Simulation summary

When RbNbO3 in P4mm is calculated with DFT-HSE06, the Γ-point frequency of the computational cell's topmost phonon branch is 922.2 cm^-1. We ran DFT-r2SCAN on orthorhombic SrScInO4 (strontium scandium indium oxide) in Cmc21 and found that its density is 5.679 g/cm³, its mean nearest-neighbour (NN) spacing is 2.160 Å, its unit cell dimension a is 3.227 Å, its b lattice parameter is 10.56 Å, its c-axis length is 10.69 Å and its mean separation ⟨d⟩ between scandium and its 6 closest neighbors is 2.155 Å. We ran DFT-r2SCAN on tetragonal YIrP2 (yttrium iridium phosphide) in I-4m2 (at the lattice parameters of YNiP2) and found that its density of states N(E) averaged over approximately EF ± 0.2 eV is 0.440 states/eV per atom and its Fermi velocity averaged over the Fermi surface is 4.846 10⁵ m/s. We ran DFT-r2SCAN on orthorhombic intermetallic W5Ag in Cmmm ((001) biaxial strain, ε = -2%) (remark: without LO-TO splitting) and found that its highest-frequency Γ mode without LO–TO splitting is 207 cm^-1. When tetragonal Bi1 Ga1 O2 S1 in P4mm is calculated with AFQMC, the energy of cohesion is 4.185 eV/atom. When orthorhombic Hg3 Se2 Te2 Zn1 in Cmm2 is calculated with DFT-HSE06, the computed minimum vertical band gap is 0.346 eV and the hole effective mass (harmonic mean over directions) is 0.125 m₀. When tetragonal Al1 In1 Ni2 Pd2 Ti2 in P-4m2 is calculated with DFT-PBEsol, the density of states N(E) averaged over approximately EF ± 0.2 eV is 0.793 states/eV per atom, the arithmetic mean of the Voigt and Reuss shear moduli is 46.72 GPa, the E_VRH is 128.3 GPa, the c11 is 253.1 GPa, the c12 is 94.63 GPa and the c13 is 156.6 GPa. When trigonal As1 Ga2 In1 N2 in P3m1 (pressure: 10 GPa) is calculated with DFT-HSE06, the volume is 15.1 Å3/atom. We ran HSE12 on orthorhombic intermetallic V3Rh5 in Amm2 and found that its volume is 13.1 Å3/atom. When monoclinic SnTaNbO6 (tin tantalum niobium oxide) in Cm ((001) biaxial strain, ε = -0.5%) is calculated with DFT-r2SCAN, the strain-induced change in total energy is 0.415 meV per atom and the average in-plane normal stress (+ tensile, − compressive) is -0.902 GPa. We ran rev-vdW-DF2 on cubic intermetallic HfZn7 in Fm-3m and found that its density of states N(E) averaged over approximately EF ± 0.2 eV is 0.634 states/eV per atom. When cubic intermetallic Nb3Ru in Pm-3n is calculated with HISS, the density of states N(E) averaged over approximately EF ± 0.2 eV is 0.512 states/eV per atom. We ran DFT (LDA) on tetragonal TiIr (remark: doubtful: it includes the strain energy of another functional's geometry) and found that its heat of formation is -0.87 eV/atom. We ran TM on cubic intermetallic RuPt7 in Fm-3m and found that its density of states N(E) averaged over approximately EF ± 0.2 eV is 1.579 states/eV per atom. We ran AM05 on trigonal Na2LiRhH6 (sodium lithium rhodium hydride) in P-3m1 (remark: without LO-TO splitting) and found that its highest-frequency Γ mode without LO–TO splitting is 1898 cm^-1. We ran DFT-HSE06 on CaBi2O6 in P-31m (remark: without LO-TO splitting) and found that its highest-frequency Γ mode without LO–TO splitting is 599 cm^-1.